DFT results

| Compound | Space group | Functional | Bare Drude plasma energy [eV] | Lowest unscreened intraband plasma energy over electric-field directions [eV] | Position of the lowest plasmon resonance [eV] | LSPR quality factor −ε′/ε″ (λ = 633 nm) | Solar-weighted absorptance of an optically thick sample [%] | Visible light transmission (VLT) through a 10 nm film [%] |
|---|---|---|---|---|---|---|---|---|
| Sc4Mg3Ag | P4/mmm | r²SCAN | 3.62 | 3.36 | 12.00 | 0.19 | 42 | 31 |